Relaxed structures from a DFT study of O2 adsorbed on fluorinated hexagonal La2O3(0001), with 15.0 F per nm²

They can include metastable forms and reference structures, such as a clean host or a free molecule. Learned potentials proposed many of the starting structures, and made any amorphous part.

A slab (F18La36O47, net moment 2 μB), relaxed in r2SCAN+rVV10 with the first 45 atoms held:
101
Lattice="11.7859 0 0 -5.893 10.2069 0 0 0 28" pbc="T T F"
O 1.963 1.134 5
O 5.891 1.134 5
O 9.82 1.134 5
O -0.001 4.536 5
O 3.927 4.536 5
O 7.856 4.536 5
O -1.966 7.938 5
O 1.963 7.938 5
O 5.891 7.938 5
La -0.001 2.267 5.603
La 3.928 2.267 5.603
La 7.856 2.267 5.603
La -1.965 5.67 5.603
La 1.963 5.67 5.603
La 5.892 5.67 5.603
La -3.93 9.072 5.603
La -0.001 9.072 5.603
La 3.928 9.072 5.603
O 3.926 0 7.106
O 7.855 0 7.106
O 11.784 0 7.106
O 1.962 3.402 7.106
O 5.891 3.402 7.106
O 9.82 3.402 7.106
O -0.002 6.805 7.106
O 3.926 6.805 7.106
O 7.855 6.805 7.106
La 1.96 1.131 8.585
La 5.888 1.131 8.585
La 9.817 1.131 8.585
La -0.005 4.533 8.585
La 3.924 4.533 8.585
La 7.853 4.533 8.585
La -1.969 7.936 8.585
La 1.96 7.936 8.585
La 5.888 7.936 8.585
O -0.004 2.265 9.241
O 3.924 2.265 9.241
O 7.853 2.265 9.241
O -1.968 5.668 9.241
O 1.96 5.668 9.241
O 5.889 5.668 9.241
O -3.933 9.07 9.241
O -0.004 9.07 9.241
O 3.924 9.07 9.241
O 2.006 1.1 10.96
O -2.034 7.9 10.975
O 5.877 7.995 10.974
O 9.711 1.04 11.11
O 5.886 1.28 11.115
O 3.959 4.523 11.143
O -0.01 4.566 11.12
O 1.983 7.912 11.132
O 7.944 4.477 11.15
La 7.878 2.241 11.73
La 3.815 2.258 11.679
La 1.968 5.642 11.743
La -1.911 5.745 11.714
La 5.969 5.787 11.708
La 3.943 8.984 11.696
La -3.931 9.085 11.739
La -0.103 9.101 11.749
La 0.024 2.175 11.752
O 1.747 3.01 13.186
O -0.297 7.23 13.222
O 4.464 6.73 13.256
O -4.072 7.179 13.394
O -2.154 10.008 13.374
O -5.577 10.191 13.391
O 1.159 9.947 13.536
O -1.296 2.849 13.555
F 6.161 4.303 13.628
F 4.311 2.538 14.1
O 1.94 5.706 14.146
F -2.079 5.346 14.204
F 3.662 9.216 14.154
F 7.837 2.385 14.274
La 2.166 1.184 14.77
La 0.173 4.293 14.83
La -2.07 7.806 14.78
La 1.604 7.917 14.847
La 5.829 8.124 14.786
La 3.969 4.92 14.897
La 5.926 1.011 15.14
La 9.941 1.218 15.128
La 7.803 4.58 15.457
F -3.914 9.126 15.632
F 0.225 2.109 15.874
F 2.331 3.583 15.928
F 5.931 5.958 15.894
F -0.127 6.405 15.914
F -0.276 8.995 15.9
F 3.567 7.08 15.956
F 7.96 0.327 16.193
F 6.016 3.226 16.19
F 3.9 0.904 16.286
F 9.618 3.356 16.282
F 5.2 9.78 16.304
F -3.199 6.5 16.404
O 7.685 4.335 18.393
O 7.654 3.241 18.895

A slab (F18La36O47, net moment 2 μB), relaxed in r2SCAN+rVV10 with the first 45 atoms held:
101
Lattice="11.7859 0 0 -5.893 10.2069 0 0 0 28" pbc="T T F"
O 1.963 1.134 5
O 5.891 1.134 5
O 9.82 1.134 5
O -0.001 4.536 5
O 3.927 4.536 5
O 7.856 4.536 5
O -1.966 7.938 5
O 1.963 7.938 5
O 5.891 7.938 5
La -0.001 2.267 5.603
La 3.928 2.267 5.603
La 7.856 2.267 5.603
La -1.965 5.67 5.603
La 1.963 5.67 5.603
La 5.892 5.67 5.603
La -3.93 9.072 5.603
La -0.001 9.072 5.603
La 3.928 9.072 5.603
O 3.926 0 7.106
O 7.855 0 7.106
O 11.784 0 7.106
O 1.962 3.402 7.106
O 5.891 3.402 7.106
O 9.82 3.402 7.106
O -0.002 6.805 7.106
O 3.926 6.805 7.106
O 7.855 6.805 7.106
La 1.96 1.131 8.585
La 5.888 1.131 8.585
La 9.817 1.131 8.585
La -0.005 4.533 8.585
La 3.924 4.533 8.585
La 7.853 4.533 8.585
La -1.969 7.936 8.585
La 1.96 7.936 8.585
La 5.888 7.936 8.585
O -0.004 2.265 9.241
O 3.924 2.265 9.241
O 7.853 2.265 9.241
O -1.968 5.668 9.241
O 1.96 5.668 9.241
O 5.889 5.668 9.241
O -3.933 9.07 9.241
O -0.004 9.07 9.241
O 3.924 9.07 9.241
O 2.006 1.098 10.962
O -2.035 7.899 10.974
O 5.879 7.994 10.975
O 9.714 1.042 11.112
O 5.883 1.281 11.111
O 3.957 4.524 11.142
O -0.008 4.564 11.119
O 1.985 7.914 11.132
O 7.947 4.475 11.153
La 7.873 2.237 11.727
La 3.813 2.26 11.681
La 1.966 5.644 11.747
La -1.908 5.747 11.713
La 5.968 5.784 11.704
La 3.945 8.985 11.693
La -3.93 9.083 11.739
La -0.104 9.103 11.748
La 0.026 2.179 11.758
O 1.758 3.008 13.188
O -0.288 7.238 13.217
O 4.462 6.728 13.252
O -4.065 7.154 13.4
O -2.16 9.998 13.374
O -5.569 10.181 13.393
O 1.155 9.955 13.534
O -1.278 2.845 13.576
F 6.152 4.282 13.609
F 4.318 2.527 14.105
F 3.665 9.221 14.148
F -2.048 5.344 14.2
O 1.942 5.702 14.154
F 7.846 2.378 14.265
La 2.172 1.175 14.77
La -2.062 7.804 14.782
La 1.608 7.924 14.843
La 5.827 8.122 14.783
La 0.187 4.287 14.857
La 3.97 4.918 14.893
La 9.946 1.216 15.14
La 5.937 1.015 15.153
La 7.81 4.586 15.412
F -3.912 9.112 15.636
F 0.233 2.092 15.884
F 2.35 3.566 15.929
F 5.941 5.954 15.88
F -0.124 6.43 15.902
F 3.576 7.08 15.95
F -0.273 9.001 15.9
F 7.967 0.291 16.185
F 6.055 3.232 16.197
F 3.906 0.896 16.288
F 9.583 3.347 16.291
F 5.199 9.768 16.308
F -3.169 6.468 16.411
O 0.119 4.332 17.884
O -0.733 4.921 18.498

A slab (F18La36O47, net moment 2 μB), relaxed in r2SCAN+rVV10 with the first 45 atoms held:
101
Lattice="11.7859 0 0 -5.893 10.2069 0 0 0 28" pbc="T T F"
O 1.963 1.134 5
O 5.891 1.134 5
O 9.82 1.134 5
O -0.001 4.536 5
O 3.927 4.536 5
O 7.856 4.536 5
O -1.966 7.938 5
O 1.963 7.938 5
O 5.891 7.938 5
La -0.001 2.267 5.603
La 3.928 2.267 5.603
La 7.856 2.267 5.603
La -1.965 5.67 5.603
La 1.963 5.67 5.603
La 5.892 5.67 5.603
La -3.93 9.072 5.603
La -0.001 9.072 5.603
La 3.928 9.072 5.603
O 3.926 0 7.106
O 7.855 0 7.106
O 11.784 0 7.106
O 1.962 3.402 7.106
O 5.891 3.402 7.106
O 9.82 3.402 7.106
O -0.002 6.805 7.106
O 3.926 6.805 7.106
O 7.855 6.805 7.106
La 1.96 1.131 8.585
La 5.888 1.131 8.585
La 9.817 1.131 8.585
La -0.005 4.533 8.585
La 3.924 4.533 8.585
La 7.853 4.533 8.585
La -1.969 7.936 8.585
La 1.96 7.936 8.585
La 5.888 7.936 8.585
O -0.004 2.265 9.241
O 3.924 2.265 9.241
O 7.853 2.265 9.241
O -1.968 5.668 9.241
O 1.96 5.668 9.241
O 5.889 5.668 9.241
O -3.933 9.07 9.241
O -0.004 9.07 9.241
O 3.924 9.07 9.241
O 2.007 1.098 10.962
O -2.035 7.899 10.974
O 5.878 7.996 10.975
O 9.714 1.041 11.109
O 5.883 1.28 11.111
O 3.958 4.523 11.141
O -0.009 4.566 11.121
O 1.983 7.913 11.133
O 7.946 4.476 11.154
La 7.875 2.236 11.726
La 3.815 2.259 11.68
La 1.968 5.643 11.741
La -1.91 5.748 11.715
La 5.968 5.786 11.704
La 3.943 8.985 11.694
La -3.929 9.083 11.742
La 0.026 2.177 11.755
La -0.105 9.103 11.75
O 1.753 3.01 13.188
O -0.296 7.241 13.228
O 4.459 6.729 13.25
O -4.07 7.161 13.398
O -2.157 10.002 13.376
O -5.568 10.189 13.394
O 1.164 9.957 13.526
O -1.286 2.848 13.566
F 6.148 4.277 13.607
F 4.309 2.529 14.109
O 1.938 5.705 14.146
F -2.059 5.351 14.202
F 3.669 9.222 14.151
F 7.846 2.378 14.264
La 2.166 1.179 14.77
La 0.177 4.293 14.84
La -2.064 7.806 14.799
La 1.613 7.922 14.837
La 5.828 8.12 14.785
La 3.963 4.917 14.889
La 5.936 1.014 15.142
La 9.947 1.22 15.139
La 7.804 4.579 15.415
F -3.918 9.12 15.632
F 0.229 2.109 15.886
F 2.335 3.581 15.933
F 5.93 5.945 15.875
F -0.122 6.412 15.92
F 3.574 7.08 15.948
F -0.256 8.999 15.886
F 7.968 0.305 16.182
F 6.052 3.223 16.197
F 3.906 0.888 16.283
F 9.602 3.363 16.28
F 5.206 9.775 16.305
F -3.212 6.476 16.398
O -2.113 8.595 18.079
O -1.325 9.297 18.659
